compound	space group	method	remark	result
cubic Cu$_3$Ba$_4$O$_6$Se	Im$\bar{3}$m, No. 229	r2SCAN	-	states at the Fermi level 0.16 per eV per atom
monoclinic IrLa$_2$Si	P2$_1$/m, No. 11	r2SCAN	-	permittivity at 633 nm (ε1) 4.5; permittivity at 633 nm (ε2) 16
tetragonal CuGe$_2$SiP$_4$	I$\bar{4}$2m, No. 121	r2SCAN	-	interband ε2 (0.5 eV) 18; interband ε2 (0.75 eV) 17; interband ε2 (1 eV) 7.1; interband ε2 (1.25 eV) 2.5; interband ε2 (1.5 eV) 3.3; interband ε2 (2 eV) 5.8
tetragonal ordered BaW$_{0.5}$Mo$_{0.5}$O$_4$	I$\bar{4}$, No. 82	r2SCAN shifted to the HSE06 gap	-	refractive index at 589 nm (across c) 1.95; refractive index at 589 nm (along c) 1.93
MgCoSiO4	Pnma	r2SCAN+U	-	calculated least direct gap 3.36 eV
orthorhombic Ni$_3$FeP$_2$	Ibam, No. 72	r2SCAN	-	interband ε2 (0.5 eV) 45; interband ε2 (0.75 eV) 39; interband ε2 (1 eV) 40; interband ε2 (1.25 eV) 35; interband ε2 (1.5 eV) 25; interband ε2 (2 eV) 19
monoclinic NpIn$_2$PbBr$_8$	P2/m, No. 10	r2SCAN+rVV10	-	calculated least direct gap 0.52 eV; calculated band gap with spin-orbit coupling 0.52 eV
triclinic AlSb$_2$Se$_2$Cl$_4$	P$\bar{1}$, No. 2	r2SCAN+rVV10	-	elastic constant (C44) 10.1 GPa; elastic constant (C55) 4.0 GPa; elastic constant (C66) 5.2 GPa; elastic constant (C14) -0.1 GPa; elastic constant (C15) 0.7 GPa; elastic constant (C16) -0.8 GPa
LaAu2Al4Ge	P4/nmm	r2SCAN	-	quadrupole coupling size (Al) 6.59 MHz; highest NQR line (Al) 1.89 MHz; field gradient Vzz (Ge) -1.03 ×10²¹ V/m²; field gradient's asymmetry (Ge) 0.00; quadrupole coupling size (Ge) 4.88 MHz; highest NQR line (Ge) 0.814 MHz
MgP8N14	Cmcm	r2SCAN	-	bulk modulus 124 GPa
MnIn4SnS8	R3m	r2SCAN	-	net magnetic moment 0.35 μB per atom
tetragonal Co$_4$YCaP$_4$	P4/mmm, No. 123	r2SCAN	-	nearest neighbours (Co–P) 2.21 Å; nearest neighbours (Ca–P) 2.98 Å; nearest neighbours (Y–P) 2.98 Å
orthorhombic Ti$_2$Mg$_2$BaO$_7$	Imm2, No. 44	r2SCAN	-	energy above hull 28 meV/atom; cohesive energy 6.13 eV/atom; density 4.75 g/cm³
K2Cu3(SeO3)4	P-1	r2SCAN	-	elastic constant (C44) 7.0 GPa; elastic constant (C55) 18.9 GPa; elastic constant (C66) 20.2 GPa; elastic constant (C14) -6.3 GPa; elastic constant (C15) -1.2 GPa; elastic constant (C16) 4.5 GPa
FeNi5Pt6	Immm	r2SCAN	-	site moments (Fe) 3.40 μB
hexagonal Ir$_2$Ba	P6/mmm, No. 191	r2SCAN	-	mean interband ε2 from 800 to 2500 nm 12
triclinic VYSe$_4$	P$\bar{1}$, No. 2	r2SCAN+rVV10	-	gap slope with pressure -50.3 meV/GPa; calculated gap slope with log volume 0.96 eV; calculated least direct gap slope with log volume 1.25 eV; hydrostatic bulk modulus 19.0 GPa
trigonal Mo$_2$CrAgO$_8$	P$\bar{3}$m1, No. 164	r2SCAN+U	-	mean Bader charge (Ag) 0.77 e; mean Bader charge (Cr) 2.00 e; mean Bader charge (Mo) 2.79 e; mean Bader charge (O) -1.04 e
Ni3Sb2Se2	C2/m	r2SCAN	metallic, and in good metals electrons carry most of the heat	bulk over shear modulus 2.16; longitudinal sound speed 4.44 km/s; transverse sound speed 2.38 km/s; mean sound speed 2.66 km/s; Debye temperature 302 K; minimum lattice thermal conductivity 0.75 W/(m K)
tetragonal InNi$_6$Cr	P4/mmm, No. 123	r2SCAN	-	mean Bader charge (Cr) 0.86 e; mean Bader charge (Ni) -0.23 e; mean Bader charge (In) 0.52 e
orthorhombic AgCaGe	Imm2, No. 44	r2SCAN	-	states at the Fermi level 0.30 per eV per atom
orthorhombic SnPd$_3$Ca	Cmcm, No. 63	r2SCAN	-	field gradient Vzz (Ca) 1.84 ×10²¹ V/m²; field gradient's asymmetry (Ca) 0.46; quadrupole coupling size (Ca) 1.82 MHz; highest NQR line (Ca) 0.381 MHz; field gradient Vzz (Sn) -15.0 ×10²¹ V/m²; field gradient's asymmetry (Sn) 0.47
Cu2O3	Fdd2	r2SCAN	-	distance to the next valence band 0.00 eV
Ti	Fm-3m	r2SCAN	-	nearest neighbours (Ti–Ti) 2.91 Å
tetragonal InCo$_5$Ti$_4$	P4/mmm, No. 123	r2SCAN	-	log moment slope with log volume 1.87; hydrostatic bulk modulus 152 GPa
cubic Pb$_7$In$_8$Sr$_{21}$	Fm$\bar{3}$m, No. 225	r2SCAN	-	mean Bader charge (Sr) 1.29 e; mean Bader charge (In) -1.33 e; mean Bader charge (Pb) -2.36 e
triclinic MgMn$_5$CrP$_6$O$_{24}$	P1, No. 1	r2SCAN+U	-	calculated band gap 1.52 eV
monoclinic Rb$_2$TeSe$_4$	C2/m, No. 12	r2SCAN+rVV10	-	nearest neighbours (Se–Se) 2.38 Å; nearest neighbours (Te–Se) 2.84 Å; nearest neighbours (Rb–Se) 3.47 Å
cubic YHo$_3$N$_4$	Pm$\bar{3}$m, No. 221	r2SCAN shifted to the HSE06 gap	4f levels left out	refractive index at long wavelengths 3.01; electronic permittivity 9.04; refractive index at 589 nm 2.96; onset of direct absorption at 1 per μm 1.31 eV; calculated onset above band gap 0.36 eV; onset of direct absorption at 10 per μm 1.46 eV
As1 Br6 K2 Tl1	#146	r2SCAN+rVV10 shifted to the HSE06 gap	-	refractive index at long wavelengths 2.19; electronic permittivity 4.78; refractive index at 589 nm 2.47; birefringence at long wavelengths 0.022; birefringence at 589 nm 0.067; onset of direct absorption at 1 per μm 2.24 eV
Ce2Ni7-type Ni$_7$La$_2$	-	r2SCAN	-	mean Bader charge (La) 1.29 e; mean Bader charge (Ni) -0.37 e
orthorhombic Co$_2$TlRb$_2$F$_7$	Imm2, No. 44	r2SCAN+U	-	electron density of states mass 37 m_e; effective density of conduction states at 300 K 5.8e+21 per cm³; distance to the next conduction band of its spin 0.00 eV; hole mass 36 m_e; hole density of states mass 31 m_e; effective density of valence states at 300 K 4.2e+21 per cm³